Simulation summary

compound; symmetry; functional; result
Fe5 O24 P6 Sn1; R3; r2SCAN+U; "average atomic basin volume of iron from Bader analysis 8.4 Å3; average atomic basin volume of tin from Bader analysis 9.4 Å3; average atomic basin volume of phosphorus from Bader analysis 2.8 Å3; average atomic basin volume of oxygen from Bader analysis 15.2 Å3"
Al1 F6 Pb1 Tl1; Imma; DFT-r2SCAN; ΔHf -3.00 eV atom⁻¹
Ag1 In3 Sc4; P4/mmm; DFT-r2SCAN; "In 5p electron count per atom (filled states) 2.5; In 5p-band center vs. EF (occupied states) -2.54 eV"
Al1 Hf3 Pd4; P4/mmm; DFT-r2SCAN; "ħω_p 4.76 eV; square root of the mean-square Fermi velocity 4.82 ×10⁵ m/s; electrical resistivity times electron MFP 11.1 ×10⁻¹⁶ Ω m²; ħω_p,min 2.90 eV; ħω_p (max) 5.46 eV; ρλ along the most favorable axis 8.42 ×10⁻¹⁶ Ω m²"
Ba2GdGaS5; P-1; r2SCAN+rVV10; "average atomic basin volume of barium from Bader analysis 26.2 Å3; average atomic basin volume of gadolinium from Bader analysis 16.9 Å3; average atomic basin volume of gallium from Bader analysis 11.8 Å3; average atomic basin volume of sulfur from Bader analysis 31.1 Å3"
TiNbCuAu; P4mm; DFT-r2SCAN; "unscreened plasma energy of the conduction electrons 3.23 eV; minimum Drude plasma frequency over polarization directions 2.00 eV; energy of the lowest plasmon mode 14.60 eV; solar absorptance of an opaque sample 43 %; VLT (10 nm film) 14 %; bandwidth of hyperbolic dispersion 0.00 eV"
Al4 Ba2 Ga1 Zn3; P-4m2; DFT-r2SCAN; "average atomic basin volume of barium from Bader analysis 26.2 Å3; average atomic basin volume of zinc from Bader analysis 24.0 Å3; average atomic basin volume of gallium from Bader analysis 26.1 Å3; average atomic basin volume of aluminum from Bader analysis 18.5 Å3"
CsCuS6; P-1; r2SCAN+rVV10; "shear modulus G 8.9 GPa; Young's modulus E 23.2 GPa; Poisson coefficient 0.30; theoretical density 3.26 g/cm³; K 18.6 GPa; universal anisotropy index (5G_V/GR + KV/KR − 6) 0.43"